Simulation summary

HSE06 gives a substitutional Bi impurity complexed with a N interstitial in diamond cubic elemental silicon (charge +1, spin 1/2, about Cs symmetry, nucleus: N with 3 Si at 1.73 to 1.76 Å, part of the defect, 1.73 Å from the atom with the most spin) (remark: sensitive to the k-mesh; rough, as it's sensitive to the k-mesh) a ¹⁴N isotropic hyperfine coupling constant of 9.54 MHz and a dipolar hyperfine coupling T of ¹⁴N (A∥ = A<sub>iso</sub> + 2T) of 1.46 MHz. PBEsol ΔSCF on r2SCAN+rVV10 geometries gives an N atom (in C16H41HfN4; bonded to 2 C and Hf; one of 3 alike) of reacted Hf(NEt2)4 (turned into C16H41HfN4 (with H from the slab, on O)) on amorphous Al<sub>2</sub>O<sub>3</sub> surface at a coverage of 7.2 OH per nm² (adsorption density 0.45 nm⁻²) (remark: not checked against measurements; one small patch, and a learned potential made the glass; the surface is metastable, as it has a lower form; other products may be lower) a core-level N 1s binding-energy shift relative to N bonded to 2 C and Hf in gaseous Hf(NEt2)4 of -0.33 eV. r2SCAN gives an O atom (neighbours In at 2.12 Å (which has 6 O), In at 2.19 Å (5 O), In at 2.23 Å (6 O), In at 2.23 Å (5 O); 2.9 Å from the defect) at an O vacancy holding one H (charge +1; as H on metal; the missing O was bonded to 3 In; nearest metals In at 2.0 Å, In at 2.0 Å, In at 2.2 Å, Zn at 3.3 Å and In at 3.6 Å) in amorphous In-Zn oxide (In:Zn = 5:1) (remark: not checked against measurements; a learned potential made the glass; without the cell's charged background, about 0.2 eV higher per unit of positive charge; with the core hole its sign may differ) an initial-state O 1s core-level shift (CLS) from the mean O binding energy in the defect-free film of 0.34 eV and a ΔE<sub>B</sub>(O 1s, initial state) with respect to the same site in the defect-free cell of 0.51 eV. HSE06 on r2SCAN geometries predicts that a Zn atom (bonded to 4 O; to 5 O without the defect; 2.36 Å from the defect) at an O vacancy (charge +2; the missing O was bonded to 3 In and 1 Zn; nearest metals In at 2.2 Å, Zn at 2.4 Å, In at 2.4 Å, In at 2.5 Å and Zn at 2.8 Å) in a-InGaZnO (In:Ga:Zn = 2:1:3) (remark: such values missed their lab check; a learned potential made the glass) has a ⁶⁷Zn quadrupolar coupling constant C_Q of -20.3 MHz. r2SCAN molecular dynamics gives one impact of a neutral 25 eV Ne atom on clean Mo(110) surface (perpendicular impact, aimed 0.87 Å laterally from a surface Mo at the very top and 0.84 Å from a deeper Mo 2.1 Å beneath the top, 0 K slab, at the instant of greatest force on the projectile) (remark: one trajectory, not a mean) a force on the bombarding species of 56.0 eV/Å, a distance between the projectile and the nearest Mo atom of 1.41 angstrom, a height of the topmost host atom minus that of the projectile of -0.97 angstrom and a kinetic energy carried by the projectile of 7.20 eV. HSE06 on r2SCAN geometries predicts that a Ga atom (bonded to 5 O; 3.19 Å from the defect) at an O vacancy holding one H (charge +1; as H on metal; the missing O was bonded to 3 Ga; nearest metals Ga at 1.9 Å, Ga at 2.1 Å, Ga at 2.1 Å, Ga at 3.0 Å and Ga at 3.2 Å) in a-Ga<sub>2</sub>O<sub>3</sub> (remark: such values missed their lab check; a learned potential made the glass) has a ⁷¹Ga quadrupole coupling constant (C_Q) of 17.5 MHz. r2SCAN+rVV10 predicts that the band of the skeletal bend at CH bonded to two C and Ru (mixed with the antisymmetric Ru-C stretch of CH bonded to two C and Ru; the lower in wavenumber of 2 such; 2 modes per cell) at the reacting site before the step O-Ru(C5H5)* + HCOOH → O-Ru(O2CH)* + CpH (earlier: RuCp2 binds at O-H and loses Cp as CpH) on Q³ α-cristobalite SiO<sub>2</sub>(101) surface (4.9 SiOH nm⁻²) (slab model with a cell area of 1.6 nm²) (remark: not checked against measurements) has an integrated IR absorption intensity per cell, polarised along the surface normal of 1.5 km/mol. r2SCAN molecular dynamics gives the recoil ejection of W from the surface of initially bare W(110), then modified (added O: 3.5 per nm²) (kick along the outward normal to the W atom, which has 10 W-W and 1 W-O bonds to the surface and lies 1.15 Å below the highest atom, 0.85 nm² cell at 0 K) (remark: this method missed its lab check on differences between elements' cohesive energies; the free atom's calculated spin isn't the real one's; it probably has to squeeze past another atom) a minimum recoil kinetic energy needed to escape the surface of 11.7 eV and a ratio of threshold recoil energy to frozen-atom removal energy of 1.11. binary-encounter-Bethe (BEB) theory on G0W0 levels//ωB97X-D3(BJ) gives gaseous CrF2 (name: chromium difluoride) (remark: not checked against measurements) an electron-impact TICS at 100 eV of 6.30 Å², an electron-impact TICS at 200 eV of 5.79 Å², an electron-impact TICS at 500 eV of 3.87 Å² and an electron-impact TICS at 1000 eV of 2.48 Å². HSE06 (relaxed in HSE06) gives fluorine substituting for oxygen in amorphous indium zinc oxide with In:Zn = 1:1 (at the oxygen position bound to zinc at 1.97, 1.98 and 2.02 Å and to indium at 2.21 Å before defect formation) (remark: a learned potential made the glass; not checked against measurements; one site in one model) a Fermi level, counted upwards from the conduction band minimum, at which the ion takes two electrons and parts into a neutral O vacancy and a distant ion (charge +1) of 1.22 eV. r2SCAN gives an O atom (bonded to 1 In and 2 Ga; 3.89 Å from the defect) at an O vacancy with two H 3.9 and 4.1 Å away (charge 0; as two H on metals; the missing O was bonded to 3 Ga; the metals nearest to the vacant site are Ga at 2.1 Å, Ga at 2.1 Å, Ga at 2.8 Å, Ga at 2.9 Å and Ga at 2.9 Å) in amorphous ternary oxide containing indium and gallium in a mole ratio of 1 to 5 (remark: not checked against measurements; a learned potential made the glass; includes a lasting rearrangement of the glass; with the core hole its sign may differ) an initial-state O 1s core-level shift (CLS) from the mean O binding energy in the defect-free film of 0.43 eV and a ΔE<sub>B</sub>(O 1s, initial state) with respect to the same site in the defect-free cell of 0.51 eV. PBEsol ΔSCF on r2SCAN geometries gives Mg on B's site next to S on N's site in BN (space group F-43m) (charge 0, atom: B with 3 N at 1.54 to 1.55 Å and 1 S at 1.78 Å, 1.8 Å from the defect) (remark: such values missed their lab check, which had only other elements) a B 1s core-level shift relative to the perfect crystal of -0.27 eV. r2SCAN+rVV10 predicts that rhodium 4-mer on clean hexagonal La<sub>2</sub>O<sub>3</sub>(0001) (unreacted adsorbed state) (remark: this method missed its lab check) has an energy of the non-flat (heaped or upright) geometry referenced to the flat-lying geometry of -0.17 eV. transition-state theory on PBEsol with r2SCAN+rVV10's prefactor predicts that one adsorbed Al atom on the bare (100) surface of MgO (remark: the same calculation in r2SCAN+rVV10 missed its lab check on barriers) has an adatom hop rate per path along the easy diffusion direction at 25 °C of 1.9e+06 s⁻¹, an adatom hop rate per path along the easy diffusion direction at 100 °C of 3.6e+07 s⁻¹, an adatom hop rate per path along the easy diffusion direction at 250 °C of 9.8e+08 s⁻¹ and an adatom hop rate per path along the easy diffusion direction at 400 °C of 6.2e+09 s⁻¹. rev-vdW-DF2 predicts that adsorbed cyclo[CH<sub>2</sub>CH<sub>2</sub>CH<sub>2</sub>CH<sub>2</sub>CH<sub>2</sub>] on the Si-terminated Mo<sub>5</sub>Si<sub>3</sub>(110) surface (remark: this method missed its lab check on binding energies) has a harmonic ΔG<sub>ads</sub> at 200 °C, 10 Pa of 0.69 eV, a harmonic ΔG<sub>ads</sub> at 300 °C, 10 Pa of 0.91 eV and a harmonic ΔG<sub>ads</sub> at 400 °C, 10 Pa of 1.14 eV. r2SCAN ΔSCF on r2SCAN+rVV10 geometries predicts that a Hf atom (bonded to 4 Cl, and to 5 Cu of the surface) of intact adsorbed HfCl4 on clean Cu(100) surface (adsorption density 0.99 nm⁻²) (remark: not checked against measurements; less sure for a transition metal in a compound) has a work-function-corrected Hf 4f7/2 binding energy shift vs. Hf with 4 bonded Cl neighbours in HfCl<sub>4</sub> vapour (Φ of the adsorbate-free surface added) of -3.73 eV, a hafnium 4f7/2 chemical shift (initial-state part, relative to hafnium bonded to 4 Cl in HfCl<sub>4</sub> vapour, after adding the work function of the surface without adsorbates) of -0.56 eV and a final-state (FS) term of the Hf 4f7/2 CLS (ref. Hf bound to 4 Cl in HfCl<sub>4</sub> gas, adsorbate-free surface WF added) of -3.17 eV. HSE06 on r2SCAN+rVV10 geometries gives Be-doped m-ZrO<sub>2</sub> (P21/c), 3.12 cat% Be, with 1.56% compensating O vacancies (film constrained in plane to the (001) net of the polar phase, biaxially strained by 0%, own lowest-energy orientation, alloy modeled by one Zr<sub>31</sub>BeO<sub>63</sub> SQS) (remark: not checked against measurements) an offset of the highest occupied level from that of the polar Pca2_1 film, aligned at the anions of -0.01 eV and a CBM relative to the polar Pca21 film's CBM, anion-aligned of -0.05 eV. DD-r2SCAN gives interstitial O in ferroelectric orthorhombic hafnium(IV) oxide (N↑ − N↓ equivalent to 1 μB at q = -1 and 0 μB at q = -2) (remark: one charge is never the lowest (negative U); such values missed their lab check) a Franck–Condon relaxation energy in charge state -1 after a vertical transition from charge state -2 of 1.52 eV, a Huang–Rhys factor in charge state -1, starting from the geometry of charge state -2 of 46, an effective phonon energy ħΩ in charge state -1, along the -1/-2 configuration coordinate of 29 meV, a Franck–Condon relaxation energy in charge state -2 after a vertical transition from charge state -1 of 1.90 eV, a Huang–Rhys factor in charge state -2, starting from the geometry of charge state -1 of 52 and an effective phonon energy ħΩ in charge state -2, along the -1/-2 configuration coordinate of 33 meV. r2SCAN gives Rh diffusion via vacancies in columbium carbide (NbC) (space group No. 225) (on the C sublattice, in a pair with one C vacancy) a Q<sub>Bader</sub>(Rh), lowest-energy state of -1.20 e, a Rh magnetic moment in the lowest-energy configuration of 0 Bohr magnetons, a relaxation volume Ω<sub>rel</sub> of the lowest-energy state of 11.8 Å^3, a closest Rh-Nb contact in the lowest-energy structure of 2.45 angstrom and a closest Rh-C contact in the lowest-energy structure of 3.18 angstrom. DD-PBE0 on HSE06 geometries gives Al replacing Y complexed with Zr replacing Y in cubic yttrium sesquioxide (space group No. 206) (charge 0, spin 1/2, on the Y site with 6 O at a mean 2.28 Å and the Y site with 6 O at a mean 2.28 Å, about C1 symmetry, nucleus: Y with 6 O at 2.24 to 2.39 Å, 3.84 Å from the atom with the most spin) (remark: hardly checked against measurements for such a metal; the orbital term is left out, and may be large; the isotropic part lacks core polarization) a ⁸⁹Y Fermi contact coupling a<sub>iso</sub> of -18.4 MHz and an anisotropic ⁸⁹Y hyperfine parameter b (A∥ = a + 2b) of -2.30 MHz. r2SCAN predicts that V_O–Cl complex near the a-HfO<sub>2</sub>/a-SiO<sub>2</sub> interface (depth in a-HfO<sub>2</sub> = 1.2 Å, relative to interface 1) (remark: one site in one model; the glass itself may hold the carrier; includes a wider rearrangement of the stack; the same calculation in HSE06 missed its lab check) has a +1/-1 CTL referenced to the VBM of amorphous HfO<sub>2</sub> of 3.99 eV. harmonic transition-state theory on optB88-vdW//rev-vdW-DF2 predicts that the reaction Rh(EtCp)(cod)* + O* → Rh(EtCp)* + cyclo[CH(O)CH2CH2CHCHCH2CH2CH]* on Rh(211) precovered with 7.9 O per nm² (1.78 nm² cell, cod: 1,5-cyclooctadiene) (remark: the same calculation in rev-vdW-DF2 missed its lab check on clean surfaces' barriers; the layer rearranges into a higher form than its reference, and a lower one may exist; the barrier may be too high, as the path starts above the reactants' lowest state; only an estimate, as no saddle converged; may be too fast, as any rise to the separated fragments isn't counted) has a log10 of the forward rate constant in site⁻¹ s⁻¹ at 200 °C and unit coverages of -9.6, a log10 of the forward rate constant in site⁻¹ s⁻¹ at 300 °C and unit coverages of -5.5 and a log10 of the forward rate constant in site⁻¹ s⁻¹ at 400 °C and unit coverages of -2.5. PW6B95-D3(BJ)//ωB97X-D3(BJ) predicts that the gas-phase conversion of WO<sub>2</sub>Cl<sub>2</sub> to WO<sub>2</sub>(CH<sub>3</sub>S)Cl via protonolysis by CH<sub>3</sub>SH with release of HCl (remark: the same calculation in ωB97M-V missed its lab check on activation energies) has a H(TS) − H(separated reactants) at 298 K on the singlet (S = 0) surface of 50.5 kJ/mol. BEEF-vdW on rev-vdW-DF2 geometries gives an ordered monolayer of the carboxylic acid C12H22O2 (R-COOH → RCOO* + ½ H2, R = undec-10-enyl) on bare Co(0001) (4.76 molecules per nm², 1 per cell) (remark: not checked against measurements) a reaction energy per molecule relative to the uncoated surface and gas-phase molecules (negative = favorable) of -1.44 eV and a φ (uncoated substrate) of 5.14 eV.